Simulation summary

PBEsol run on GaIrBe4 [F-43m, no. 216] finished: lowest optical phonon frequency at Γ (imaginary shown as negative) = 182.4 cm⁻¹, lattice thermal conductivity at room temperature, averaged over x, y and z = 20.29 W/(m·K), orientation-averaged phonon thermal conductivity at room temperature for isotopically pure material = 20.48 W/(m·K)